Ca5B3O9F (Cm)
functional: r2SCAN meta-GGA
electron effective mass: 0.59 m₀

fergusonite yttrium orthoniobate
functional: r2SCAN meta-GGA
enthalpy of formation: -3.52 eV atom⁻¹

trigonal Mg3Cd2ZnSe6 (P3m1), in the unit cell of Mg3Cd2ZnS6
functional: MGGAC
calculated band-gap energy: 2.77 eV

trigonal AsInPbCl6 (P312)
functional: HSE06 hybrid DFT
volume: 32.9 Å3/atom

trigonal Rh2In3 (P-3m1)
functional: HSE12s
calculated band-gap energy: 0.00 eV

K2NiCoH6 (P-3m1)
functional: N12-SX
magnetic moment: 0.10 Bohr magnetons per atom

triclinic C4H5BrN2O (P-1), under biaxial strain of -1% in the (001) plane
functional: r2SCAN+rVV10
calculated smallest direct gap: 4.214 eV

hexagonal Pd2Cu3In3 (P-62m)
functional: GGA-PBEsol
volume: 16.2 Å3/atom